DFT results

| Compound | Case | Method | Remark | Result |
|---|---|---|---|---|
| In-Ga-Zn oxide (amorphous, 5:1:6 metal atomic ratio) | Zn atom (bonded to 3 O and 1 H; to 4 O without the defect; 1.88 Å from the defect) at an O vacancy holding one H (charge -1; as H on metal; the missing O was bonded to 1 In, 1 Ga and 1 Zn; nearest metals Ga at 1.8 Å, Zn at 2.1 Å, In at 2.7 Å, In at 3.0 Å and Zn at 3.0 Å) | r2SCAN | not checked against measurements; a learned potential made the glass; it may ionize in a larger cell; metals trap two of the electrons, and in HSE06 such forms are almost never as stable as charge +1; includes a lasting rearrangement of the glass; without the cell's charged background, about 0.2 eV higher per unit of positive charge; with the core hole its sign may differ | Zn 1s binding energy shift in the initial-state approximation, relative to the Zn mean in the pristine film 0.60 eV; Zn 1s binding energy shift in the initial-state approximation, relative to the same atom without the defect 0.91 eV |
| InGaZnO₄ (amorphous) | Zn atom (bonded to 4 O; 3.94 Å from the defect) at an O vacancy (charge +2; the missing O was bonded to 1 Ga and 2 Zn; nearest metals Zn at 2.3 Å, Zn at 3.0 Å, Ga at 3.4 Å, Zn at 3.5 Å and Ga at 3.6 Å) | r2SCAN | not checked against measurements; a learned potential made the glass; includes a lasting rearrangement of the glass; without the cell's charged background, about 0.2 eV higher per unit of positive charge; with the core hole its sign may differ | Zn 1s binding energy shift in the initial-state approximation, relative to the Zn mean in the pristine film 0.01 eV; Zn 1s binding energy shift in the initial-state approximation, relative to the same atom without the defect -0.18 eV |
| In-Ga-Zn oxide (amorphous, 1:3:2 metal atomic ratio) | Zn atom (bonded to 5 O; 3.95 Å from the defect) at an O vacancy (charge 0; the missing O was bonded to 2 In, 1 Ga and 1 Zn; nearest metals In at 1.4 Å, Ga at 1.6 Å, In at 2.5 Å, Zn at 2.6 Å and Ga at 3.7 Å) | r2SCAN | not checked against measurements; a learned potential made the glass; with the core hole its sign may differ | Zn 1s binding energy shift in the initial-state approximation, relative to the Zn mean in the pristine film -0.64 eV; Zn 1s binding energy shift in the initial-state approximation, relative to the same atom without the defect 0.05 eV |
| In-Ga-Zn oxide (amorphous, 1:1:2 metal atomic ratio) | Zn atom (bonded to 4 O; 3.18 Å from the defect) at an O vacancy (charge +2; the missing O was bonded to 2 In and 2 Zn; nearest metals Zn at 1.7 Å, In at 2.6 Å, Ga at 3.0 Å, Zn at 3.1 Å and Zn at 3.2 Å) | r2SCAN | not checked against measurements; a learned potential made the glass; includes a lasting rearrangement of the glass; without the cell's charged background, about 0.2 eV higher per unit of positive charge; with the core hole its sign may differ | Zn 1s binding energy shift in the initial-state approximation, relative to the Zn mean in the pristine film 0.29 eV; Zn 1s binding energy shift in the initial-state approximation, relative to the same atom without the defect 0.07 eV |
| In-Ga-Zn oxide (amorphous, 4:2:3 metal atomic ratio) | Zn atom (bonded to 5 O; 3.13 Å from the defect) at interstitial H (charge +1; as a hydroxyl; nearest metals Ga at 2.5 Å, In at 2.5 Å, In at 2.6 Å, Ga at 2.7 Å and In at 2.8 Å) | r2SCAN | not checked against measurements; a learned potential made the glass; without the cell's charged background, about 0.2 eV higher per unit of positive charge; with the core hole its sign may differ | Zn 1s binding energy shift in the initial-state approximation, relative to the Zn mean in the pristine film -0.08 eV; Zn 1s binding energy shift in the initial-state approximation, relative to the same atom without the defect 0.00 eV |
| amorphous In-Ga-Zn oxide (In:Ga:Zn = 1:2:1) | Zn atom (bonded to 5 O; 3.66 Å from the defect) at an O vacancy holding one H (charge -1; as H on metal; the missing O was bonded to 2 In and 1 Ga; nearest metals Ga at 1.6 Å, In at 1.9 Å, In at 2.3 Å, In at 3.2 Å and Zn at 3.3 Å) | r2SCAN | not checked against measurements; a learned potential made the glass; metals trap two of the electrons, and in HSE06 such forms are almost never as stable as charge +1; without the cell's charged background, about 0.2 eV higher per unit of positive charge; with the core hole its sign may differ | Zn 1s binding energy shift in the initial-state approximation, relative to the Zn mean in the pristine film -0.10 eV; Zn 1s binding energy shift in the initial-state approximation, relative to the same atom without the defect -0.09 eV |
| amorphous indium-zinc oxide (1:3 In:Zn) | Zn atom (bonded to 5 O; to 4 O without the defect; 2.54 Å from the defect) at interstitial H (charge +1; as a hydroxyl; nearest metals Zn at 2.5 Å, Zn at 2.5 Å, Zn at 2.6 Å, Zn at 2.6 Å and Zn at 2.6 Å) | r2SCAN | not checked against measurements; a learned potential made the glass; includes a lasting rearrangement of the glass; without the cell's charged background, about 0.2 eV higher per unit of positive charge; with the core hole its sign may differ | Zn 1s binding energy shift in the initial-state approximation, relative to the Zn mean in the pristine film -0.10 eV; Zn 1s binding energy shift in the initial-state approximation, relative to the same atom without the defect -0.09 eV |
| In-Ga-Zn oxide (amorphous, 1:1:4 metal atomic ratio) | Zn atom (bonded to 5 O; to 4 O without the defect; 3.65 Å from the defect) at an O vacancy holding two H (charge 0; as two H on metals; the missing O was bonded to 2 Ga and 1 Zn; nearest metals Zn at 1.9 Å, Ga at 1.9 Å, Ga at 2.1 Å, Ga at 3.0 Å and Ga at 3.1 Å) | r2SCAN | not checked against measurements; a learned potential made the glass; includes a lasting rearrangement of the glass; with the core hole its sign may differ | Zn 1s binding energy shift in the initial-state approximation, relative to the Zn mean in the pristine film -0.48 eV; Zn 1s binding energy shift in the initial-state approximation, relative to the same atom without the defect -0.28 eV |
| amorphous indium-zinc oxide (1:2 In:Zn) | Zn atom (bonded to 4 O; 3.44 Å from the defect) at an O vacancy (charge 0; the missing O was bonded to 2 In and 2 Zn; nearest metals In at 2.0 Å, Zn at 2.0 Å, Zn at 2.1 Å, In at 2.4 Å and Zn at 3.4 Å) | r2SCAN | not checked against measurements; a learned potential made the glass; it may ionize in a larger cell; with the core hole its sign may differ | Zn 1s binding energy shift in the initial-state approximation, relative to the Zn mean in the pristine film -0.14 eV; Zn 1s binding energy shift in the initial-state approximation, relative to the same atom without the defect 0.11 eV |
| In-Ga-Zn oxide (amorphous, 2:1:1 metal atomic ratio) | Zn atom (bonded to 4 O and 1 H; to 4 O without the defect; 1.85 Å from the defect) at an O vacancy holding two H (charge +2; as one H on metal and a hydroxyl; the missing O was bonded to 1 In, 1 Ga and 1 Zn; nearest metals Ga at 1.8 Å, Zn at 2.1 Å, In at 2.1 Å, Ga at 3.0 Å and Zn at 3.6 Å) | r2SCAN | not checked against measurements; a learned potential made the glass; includes a lasting rearrangement of the glass; without the cell's charged background, about 0.2 eV higher per unit of positive charge; with the core hole its sign may differ | Zn 1s binding energy shift in the initial-state approximation, relative to the Zn mean in the pristine film 0.70 eV; Zn 1s binding energy shift in the initial-state approximation, relative to the same atom without the defect 0.64 eV |
| In-Ga-Zn oxide (amorphous, 1:3:6 metal atomic ratio) | Zn atom (neighbours O at 1.82, 1.91 and 1.94 Å; nearest metal Zn at 2.87 Å; 2.49 Å from the defect) at interstitial H (charge +1; as a hydroxyl; nearest metals Zn at 2.4 Å, Zn at 2.5 Å, Zn at 2.5 Å, Zn at 2.6 Å and Ga at 2.8 Å) | r2SCAN | not checked against measurements; a learned potential made the glass; without the cell's charged background, about 0.2 eV higher per unit of positive charge; with the core hole its sign may differ | Zn 1s binding energy shift in the initial-state approximation, relative to the Zn mean in the pristine film 1.27 eV; Zn 1s binding energy shift in the initial-state approximation, relative to the same atom without the defect 0.55 eV |
| amorphous indium-zinc oxide (1:5 In:Zn) | Zn atom (bonded to 3 O; to 4 O without the defect; 2.76 Å from the defect) at an O vacancy holding one H (charge +1; as H on metal; the missing O was bonded to 1 In and 3 Zn; nearest metals Zn at 1.9 Å, Zn at 2.0 Å, In at 2.4 Å, Zn at 2.8 Å and Zn at 3.1 Å) | r2SCAN | not checked against measurements; a learned potential made the glass; without the cell's charged background, about 0.2 eV higher per unit of positive charge; with the core hole its sign may differ | Zn 1s binding energy shift in the initial-state approximation, relative to the Zn mean in the pristine film 1.28 eV; Zn 1s binding energy shift in the initial-state approximation, relative to the same atom without the defect 0.73 eV |
| amorphous gallium-zinc oxide (1:2 Ga:Zn) | Zn atom (bonded to 4 O; 2.52 Å from the defect) at an O vacancy holding one H (charge +1; as H on metal; the missing O was bonded to 4 Zn; nearest metals Zn at 1.8 Å, Zn at 2.0 Å, Zn at 2.5 Å, Zn at 3.0 Å and Ga at 3.0 Å) | r2SCAN | not checked against measurements; a learned potential made the glass; without the cell's charged background, about 0.2 eV higher per unit of positive charge; with the core hole its sign may differ | Zn 1s binding energy shift in the initial-state approximation, relative to the Zn mean in the pristine film 0.16 eV; Zn 1s binding energy shift in the initial-state approximation, relative to the same atom without the defect 0.30 eV |
| amorphous gallium-zinc oxide (1:5 Ga:Zn) | Zn atom (neighbours O at 1.91, 1.91 and 1.95 Å; nearest metal Zn at 2.82 Å; 2.28 Å from the defect) at an O vacancy (charge +2; the missing O was bonded to 1 Ga and 2 Zn; nearest metals Zn at 2.3 Å, Zn at 2.6 Å, Zn at 2.7 Å, Zn at 2.7 Å and Ga at 3.1 Å) | r2SCAN | not checked against measurements; a learned potential made the glass; includes a lasting rearrangement of the glass; without the cell's charged background, about 0.2 eV higher per unit of positive charge; with the core hole its sign may differ | Zn 1s binding energy shift in the initial-state approximation, relative to the Zn mean in the pristine film 0.63 eV; Zn 1s binding energy shift in the initial-state approximation, relative to the same atom without the defect 1.18 eV |
| In-Ga-Zn oxide (amorphous, 2:2:1 metal atomic ratio) | Zn atom (bonded to 5 O; 2.60 Å from the defect) at interstitial H (charge +1; as a hydroxyl; nearest metals Ga at 2.3 Å, Zn at 2.6 Å, Ga at 2.9 Å, In at 3.1 Å and Ga at 3.2 Å) | r2SCAN | not checked against measurements; a learned potential made the glass; includes a lasting rearrangement of the glass; without the cell's charged background, about 0.2 eV higher per unit of positive charge; with the core hole its sign may differ | Zn 1s binding energy shift in the initial-state approximation, relative to the Zn mean in the pristine film 0.42 eV; Zn 1s binding energy shift in the initial-state approximation, relative to the same atom without the defect -0.03 eV |
| amorphous In-Ga-Zn oxide (In:Ga:Zn = 2:1:3) | Zn atom (bonded to 4 O; 3.42 Å from the defect) at interstitial H (charge -1; as H on metal; nearest metals Zn at 1.6 Å, Zn at 1.9 Å, Zn at 2.1 Å, Zn at 2.3 Å and Zn at 3.0 Å) | r2SCAN | not checked against measurements; a learned potential made the glass; usually not the lowest form at this charge; without the cell's charged background, about 0.2 eV higher per unit of positive charge; with the core hole its sign may differ | Zn 1s binding energy shift in the initial-state approximation, relative to the Zn mean in the pristine film -0.10 eV; Zn 1s binding energy shift in the initial-state approximation, relative to the same atom without the defect -0.02 eV |
| In-Ga-Zn oxide (amorphous, 3:1:2 metal atomic ratio) | Zn atom (bonded to 4 O; 3.43 Å from the defect) at an O vacancy (charge +2; the missing O was bonded to 1 In and 3 Zn; nearest metals Zn at 2.2 Å, In at 2.3 Å, Zn at 2.5 Å, Zn at 2.5 Å and Zn at 3.4 Å) | r2SCAN | not checked against measurements; a learned potential made the glass; without the cell's charged background, about 0.2 eV higher per unit of positive charge; with the core hole its sign may differ | Zn 1s binding energy shift in the initial-state approximation, relative to the Zn mean in the pristine film 0.07 eV; Zn 1s binding energy shift in the initial-state approximation, relative to the same atom without the defect -0.03 eV |
| amorphous In-Ga-Zn oxide (In:Ga:Zn = 1:4:1) | Zn atom (bonded to 4 O; to 5 O without the defect; 2.92 Å from the defect) at interstitial H (charge -1; as a hydroxyl; nearest metals Ga at 2.6 Å, In at 2.7 Å, In at 2.8 Å, In at 2.9 Å and Zn at 2.9 Å) | r2SCAN | not checked against measurements; a learned potential made the glass; metals trap two of the electrons, and in HSE06 such forms are almost never as stable as charge +1; includes a lasting rearrangement of the glass; without the cell's charged background, about 0.2 eV higher per unit of positive charge; with the core hole its sign may differ | Zn 1s binding energy shift in the initial-state approximation, relative to the Zn mean in the pristine film -0.21 eV; Zn 1s binding energy shift in the initial-state approximation, relative to the same atom without the defect -0.29 eV |
| In-Ga-Zn oxide (amorphous, 10:1:1 metal atomic ratio) | Zn atom (neighbours O at 1.91, 1.92, 2.01 and 2.04 Å; nearest metal In at 3.06 Å), no defects, quench #4 | r2SCAN | not checked against measurements; a learned potential made the glass | Zn 1s binding energy shift in the initial-state approximation, relative to the Zn mean in the pristine film 0.00 eV |
| amorphous In-Zn oxide (In:Zn = 1:1) | Zn atom (bonded to 4 O; 3.57 Å from the defect) at an O vacancy holding one H (charge +1; as H on metal; the missing O was bonded to 3 In and 1 Zn; nearest metals Zn at 2.0 Å, In at 2.2 Å, In at 2.2 Å, In at 2.7 Å and Zn at 3.3 Å) | r2SCAN | not checked against measurements; a learned potential made the glass; without the cell's charged background, about 0.2 eV higher per unit of positive charge; with the core hole its sign may differ | Zn 1s binding energy shift in the initial-state approximation, relative to the Zn mean in the pristine film -0.03 eV; Zn 1s binding energy shift in the initial-state approximation, relative to the same atom without the defect 0.01 eV |